Calculations on the TeH + I channel of gas-phase TeHI dissociation with CCSD(T)//ωB97X-D3(BJ) (remark: not checked against measurements) yield a bond strength (BDE, 0 K) of 1.51 eV. With PBE0-D3(BJ), we obtain for gaseous PMe2(hmds) (hmds: bis(trimethylsilyl)amido) a r(P-C) between the central atom and the ligand of 1.836 Å, a r(P-N) between the central atom and the ligand of 1.724 Å, an intrinsic atomic orbital charge on the central P of 0.71 e and a Bader charge of the central P atom of 1.76 e. With transition-state theory on RPBE//r2SCAN+rVV10, we obtain for the reaction Hf(NMe2)3* → Hf(NMe2)2* + NMe2* (further dissociation; following Hf(NMe2)4 → Hf(NMe2)3* + NMe2*; the grafted Hf is bonded to one N of the surface) on bare TiN(100) surface (surface cell area 1.16 nm²) (remark: not checked against measurements; its electronic state is in doubt) a decadic logarithm of the kinetic constant for passing over the barrier, k in s⁻¹, at 100 °C of -7.4, a decadic logarithm of the kinetic constant for passing over the barrier, k in s⁻¹, at 200 °C of -3.1, a decadic logarithm of the kinetic constant for passing over the barrier, k in s⁻¹, at 300 °C of -0.2 and a decadic logarithm of the kinetic constant for passing over the barrier, k in s⁻¹, at 400 °C of 1.8. With scalar-relativistic r2SCAN, we obtain for a free pair of neutral fluorine and magnesium atoms (lowest electronic state found, interaction energy divided by the bare nuclear Coulomb repulsion) (remark: not checked against measurements; the basis may hold a barely bound electron too tightly) a screening function χ at an internuclear separation of 0.125 Å of 0.463. Calculations on an F atom (in F5W; bonded to W; 2.6 Å above the adsorbate-free surface's top heavy atom; one of 2 alike) of reacted WF6 (split into F5W (on O and Zr) and F (on Zr)) on bare, unpassivated (-111) surface of the monoclinic polymorph of ZrO2 (surface coverage 0.75 nm⁻²) with HSE06 ΔSCF on r2SCAN+rVV10 geometries (remark: its lab check passed, but had no case like this; other products may be lower) yield a F 1s BE (vs. E_vac of the adsorbate-free surface, one-point calibration to experiment) of 689.75 eV. Calculations on CoCl2/SiH3Cl thermal ALD of CoSi2 (CoCl2 dosed first) on Si-terminated CoSi2(111) (doses: 10 Pa for 2 s then 100 Pa for 10 s, with 5 s purges) with a mean-field microkinetic model on r2SCAN+rVV10//rev-vdW-DF2 (worse than guessing on published processes) (remark: this model missed its lab check; growth from the precursor alone may be false; some by-products' volatility is assumed; saturation is unsure, as dense layers rebuild the surface; no growth of CoSi2, with solid CoCl2 favoured; that may be false, as this functional puts deposition too far uphill; not yet steady) yield a net per-cycle Co growth at 100 °C of 0.061 atoms/nm² and a net per-cycle Si growth at 100 °C of 0.00 atoms/nm². With r2SCAN + a Boltzmann size-effect model, we obtain for rocksalt LuS (No. 225) (no grain boundaries, completely diffuse surface scattering, orientation average) (remark: not checked against measurements; its bulk resistivity comes from a calculation that missed its lab check; the phonons aren't converged) a thin-film resistivity at 295 K and 5 nm thickness of 35.3 uOhm cm, a thin-film resistivity at 295 K and 10 nm thickness of 30.4 uOhm cm, a thin-film resistivity at 295 K and 20 nm thickness of 28.2 uOhm cm and a thin-film resistivity at 295 K and 50 nm thickness of 27.0 uOhm cm. Calculations on gaseous CHFCl (name: chlorofluoromethyl radical) with binary-encounter-Bethe (BEB) theory on Hartree-Fock orbitals with an ωB97M-V threshold (remark: not checked against measurements) yield a total electron-impact ionization cross section at 70 eV of 5.86 Å², a total electron-impact ionization cross section at 100 eV of 5.90 Å², a total electron-impact ionization cross section at 200 eV of 4.92 Å², a total electron-impact ionization cross section at 500 eV of 3.00 Å² and a total electron-impact ionization cross section at 1000 eV of 1.85 Å². With PBEsol ΔSCF on r2SCAN+rVV10 geometries, we obtain for a surface O atom (bonded to H and Si, and to Hf of the adsorbate; level with the adsorbate-free surface's top heavy atom) beside the adsorbed product of the step Hf-O-H* + GaMe3 → Hf-O-GaMe2* + CH4 (earlier: HfCl4 binds at O-H and loses Cl as HCl, then H2O replaces the grafted group's Cl with OH, releasing HCl (three times)) on α-cristobalite SiO2 (101) with silanol number α_OH = 4.9 nm⁻² (single silanols) (surface coverage 0.61 nm⁻²) (remark: its lab check passed, but had no case like this; the product may have lower forms) an O 1s BE (vs. E_vac of the adsorbate-free surface, one-point calibration to experiment) of 539.56 eV and an O 1s relative binding energy (substrate line set to zero) of 1.62 eV. Calculations on a fluorine–vacancy defect pair (FO–VO) in baddeleyite-type HfO2 (charge 0, spin 1/2, on the O site with 4 Hf at a mean 2.20 Å and the O site with 3 Hf at a mean 2.08 Å, about C1 symmetry, nucleus: Hf with 6 O at 2.08 to 2.23 Å, 3.28 Å from the atom with the most spin) with HSE06 hybrid DFT (remark: hardly checked against measurements for such a metal; the orbital term is left out, and may be large; the isotropic part lacks core polarization) yield a hafnium-177 hyperfine interaction tensor eigenvalue closest to zero of -9.36 MHz, an intermediate-magnitude principal value of the ¹⁷⁷Hf hyperfine tensor of -26.7 MHz and a hafnium-177 hyperfine interaction tensor eigenvalue farthest from zero of -30.3 MHz. With r2SCAN+rVV10, we obtain for arsenic in an interstitial position (As_i) in zincblende AlSb (remark: the spin is unsure; a lower state may be missing) a number of unpaired electrons in the +1 charge state of 0.0, a number of unpaired electrons in the 0 charge state of 1, a number of unpaired electrons in the -1 charge state of 0.0 and an on-site magnetic moment of As in the 0 charge state, integrated over the PAW sphere of 0.12 μ_B. Calculations on the reaction O-H* + Mo(NMe2)4 → O-Mo(NMe2)3* + HNMe2 (Mo(NMe2)4 = tetrakis(dimethylamido)molybdenum) at a full inhibitor layer of acetylacetone (enol) (bound by Hacac + OH* → C5H7O2* + H2O; 3.6 per nm²), less one molecule per cell, on a-Al2O3 (7.2 OH/nm²) (lateral cell area 1.11 nm², under 10 Pa of gas) with transition-state theory on optB88-vdW//r2SCAN+rVV10 (remark: not checked against measurements; one patch of a glass that a learned potential made; the slab has a lower form; with estimated vibrations) yield a log10(net TOF / s⁻¹) at 150 °C, without competing reactions of -19.8, a log10(net TOF / s⁻¹) at 250 °C, without competing reactions of -17.0 and a log10(net TOF / s⁻¹) at 350 °C, without competing reactions of -15.1. With a collision-limit estimate on PBE0-D3(BJ), we obtain for the gas-phase reaction AlMe2(hfac) → AlMe2 + hfac (hfac: hexafluoroacetylacetonato) (remark: not checked against measurements) a log10(k∞,max/s⁻¹) at 200 °C of -41.5, a log10(k∞,max/s⁻¹) at 300 °C of -30.6 and a log10(k∞,max/s⁻¹) at 400 °C of -22.9. With ωB97M-V//r2SCAN+rVV10, we obtain for the reaction O-H* + SiH4 → O-SiH3* + H2 on amorphous Si2N2O with 1.7 NH2, 3.4 OH and 3.4 NH per nm² (1.18 nm² cell) (remark: r2SCAN+rVV10 missed its lab check on barriers; its edge-sharing tetrahedra may be unusually reactive; one patch of a glass that a learned potential made; the slab has a lower form) a ΔE‡ (from the adsorbed state) of 1.54 eV and a transition-state level, with the zero of energy at the separated reactants of 1.20 eV. With HSE06 hybrid DFT, we obtain for one N atom replacing one O atom in amorphous In-Zn oxide (In:Zn atomic ratio 2:1) (O site with d(O–Zn) = 1.90 Å and d(O–In) = 2.05, 2.08 Å in the defect-free cell) (remark: a learned potential made the glass; not checked against measurements, and a related check on crystals missed; a single hole may be bound too weakly; one site in one model; includes a lasting rearrangement of the glass) a charge-state transition level (0/-) under the CBM of 0.52 eV and a charge-state transition level (0/-) referenced to the VBM of 1.42 eV. With harmonic transition-state theory on RPBE//rev-vdW-DF2, we obtain for the step Al(acac)Cl2_ad → Al(acac)Cl_ad + Cl_ad on the Al/Ni-terminated NiAl(110) slab (acac: acetylacetonate) a log10 of the reverse rate constant in s⁻¹ at 300 °C, per site at unit coverages of 11.6 and a log10 of the reaction probability per incident gas molecule at 300 °C of -9.0. With B2GP-PLYP-D3(BJ)//ωB97X-D3(BJ), we obtain for the gas-phase ion-pair formation e⁻ + MoCl(PMe3)2 → Mo(PMe3)2⁺ + Cl⁻ + e⁻ (remark: not checked against measurements) a thermochemical onset at 0 K of 5.48 eV. Calculations on SiH3N(CH3)2 adsorbed on Ni-terminated δ-Ni2Si(100) (axes b < a < c) precovered with 1.3 iPr-amd per nm² (1.57 nm² cell, iPr-amd: N,N'-diisopropylacetamidinate) with r2SCAN+rVV10//rev-vdW-DF2 (remark: the same calculation in rev-vdW-DF2 missed its lab check on clean surfaces; the surface itself rearranges; the layer rearranges into a higher form than its reference, and a lower one may exist) yield an adsorption energy, with more negative values meaning stronger binding of -1.98 eV. Calculations on a vacancy of O next to a vacancy of O in InGaZnO4 (P2/m) (with its cations ordered, on the O site with 2 Ga + 2 Zn neighbours at a mean 1.99 Å and the O site with 2 Ga + 2 Zn neighbours at a mean 1.99 Å, net spin 1 μB at charge +1 and 0 μB at charge 0, in a metastable form at charge +1) with HISS (remark: one charge is never the lowest (negative U); this method missed its lab check) yield a charge-state transition level (+/0) referenced to the VBM of 3.00 eV and a charge-state transition level (+/0) under the CBM of 1.05 eV. With PBEsol on r2SCAN geometries, we obtain for copper impurity atoms dissolved in hexagonal Zr (No. 194) (remark: the same calculation in r2SCAN missed its lab check on differences between solutes) an equilibrium vacancy-mechanism diffusion activation energy Q, measured from its lowest-energy site of 2.97 eV. Calculations on Mo(N(CH3)2)4(NH) adsorbed on Mo/N-terminated β-Mo2N(001) with optB88-vdW//rev-vdW-DF2 (remark: the same calculation in rev-vdW-DF2 missed its lab check) yield a reaction energy to form it from solid molybdenum and gaseous CH4, NH3 and H2 of 3.51 eV. With ωB97M(2)//PBE0-D3(BJ), we obtain for the gas-phase reaction AgCl(PEt3) → AgCl + PEt3 (remark: not checked against measurements) an enthalpy of bond dissociation at 298 K of 195.1 kJ/mol. With HSE06 ΔSCF on r2SCAN geometries, we obtain for a Ga atom (with a share of the trapped electrons; neighbours O at 1.90, 2.01 and 2.06 Å; nearest metal Zn at 2.57 Å; 1.47 Å from the defect) at an O vacancy (charge 0; the missing O was bonded to 1 Ga and 2 Zn; nearest metals Ga at 1.5 Å, Zn at 1.6 Å, Zn at 2.0 Å, Ga at 3.1 Å and Zn at 3.6 Å) in a-Ga-Zn-O (cation ratio Ga:Zn = 1:2) (remark: not checked against measurements; a learned potential made the glass) a Ga 2p XPS binding energy shift vs. the mean over Ga atoms in the defect-free film of -0.04 eV. Calculations on gaseous HfCl2(NC4H8) (name: dichloro(pyrrolidino)hafnium) with ωB97M-V//ωB97X-D3(BJ) (remark: not checked against measurements) yield an adiabatic ionization potential of 6.68 eV. With ωB97M-V/SMD//B3LYP-D4, we obtain for the rupture of the Si–Cl bond on acid (H3O⁺) hydrolysis of Si(OH)3-Cl in water (with 3 extra explicit water molecules and 1 M etchant, via an associative route) (remark: this method missed its lab check; probably too high, as the hydronium must stay beside the bond) an electronic part (gas phase) of the Gibbs activation barrier at 25 °C of -1.2 kJ/mol, a solvation contribution to the Gibbs free energy of activation (implicit solvent, 25 °C) of -10.3 kJ/mol, a ZPE contribution to ΔG‡ at 25 °C of 17.1 kJ/mol, a thermal enthalpy term ΔH‡_therm of the Gibbs energy of activation at 25 °C of -5.7 kJ/mol and an entropy term (-TΔS) of the free energy barrier at 25 °C of 64.6 kJ/mol. Calculations on the surface reaction cyclo[C(CH2CH3)(SiH3)CHCHCHCH](ads) → EtCp(ads) + SiH3(ads) on Si-terminated IrSi(011) (b < a < c setting) with optB88-vdW//rev-vdW-DF2 (remark: not checked against measurements) yield a ΔE_rxn (species adsorbed separately) of -0.97 eV. With r2SCAN meta-GGA, we obtain for interstitial N at the coincidence interface of tetragonal MoSi2(110) with Ti-terminated TiN(111) (one solute atom per 0.71 nm², matched at 4:9 surface cells, rotated by 0.1°, TiN strained by 0.9% and 0.6%) (remark: this method missed its lab check; an idealized interface, with no sites tried inside the TiN; the conductor would break within itself first) a ΔW_sep per solute atom (Rice-Wang), solute on the MoSi2 fracture surface, negative for embrittlement of -0.86 eV and a shift in the work of separation per unit interface area due to segregation, for cleavage leaving the solute on MoSi2 of -0.19 J m⁻². With TASK on r2SCAN geometries, we obtain for β-Ga2O3 (space group C2/m) doped with 3.2×10²¹ cm⁻³ Al (8.33% substitution on the Ga sublattice) (periodically repeated neutral dopants, site with 6 O neighbors and point symmetry m, r2SCAN lattice constants of the pristine host, no SOC) (remark: not checked against measurements; another form is close in energy, and other methods may prefer it) a v_doped/v_undoped (conduction band velocity, supercell folding corrected, at the filling level for one electron per dopant) of 0.98, a Bloch spectral weight of the unfolded CB where E_F would lie if each dopant donated one electron of 98 %, a projection of the conduction band onto Al atoms at the Fermi energy for one electron per dopant atom of 0.8 % and a percentage contribution of the replaced atom to the undoped conduction band, at the level it would fill to if each dopant gave one electron of 4.1 %. With r2SCAN+rVV10 with HSE06 band edges, we obtain for a boron atom occupying a molybdenum lattice site (BMo) in rhombohedral MoS2 (growth conditions chosen to minimise the dopant's formation energy, chemical potentials of -0.75 eV (B) and -2.38 eV (Mo) referenced to the elements) (remark: not checked against measurements) an energy of formation for net charge +1 with the electron chemical potential at the VBM of 3.92 eV, an energy of formation for net charge 0 with the electron chemical potential at the VBM of 3.70 eV, an energy of formation for net charge -1 with the electron chemical potential at the VBM of 4.09 eV, an energy of formation for net charge -2 with the electron chemical potential at the VBM of 5.13 eV and a defect formation energy at mid-gap of 3.38 eV. With PBEsol ΔSCF on r2SCAN+rVV10 geometries, we obtain for a C atom (in C3H9Si; bonded to 3 H and Si; one of 3 alike) of reacted SiMe3F (split into C3H9Si (on Si) and F (on Si)) on bare Si(100), with buckled dimers (p(2×2)) (coverage 0.85 per nm²) (remark: its lab check passed, but had no case like this; other products may be lower) a C 1s BE (vs. E_vac of the adsorbate-free surface, one-point calibration to experiment) of 289.06 eV. With LC-ωPBE-D3(BJ)/SMD//B3LYP-D4 with no outer waters, we obtain for the aqueous complexation reaction [Cr(H2O)6]³⁺ + CH2N5⁻ = [Cr(CH3N5)(OH)(H2O)4]²⁺ + H2O (ligand, in any protonation state: 5-aminotetrazolate) (remark: the same calculation in ωB97M-V/SMD missed its lab check; the method's mean absolute error on like measurements is 8.8 log units) a common logarithm of the equilibrium binding constant at 25 °C of 18.2. With LAK on r2SCAN geometries, we obtain for a Ga atom (bonded to 4 O; 3.34 Å from the defect) at interstitial H (charge -1; as a hydroxyl; nearest metals In at 2.7 Å, In at 2.7 Å, Ga at 2.9 Å, In at 3.0 Å and In at 3.0 Å) in amorphous In-Ga oxide (In:Ga = 1:1) (remark: such values missed their lab check; a learned potential made the glass; metals trap two of the electrons, and in HSE06 such forms are almost never as stable as charge +1) a NQCC C_Q for Ga-71 of -16.4 MHz.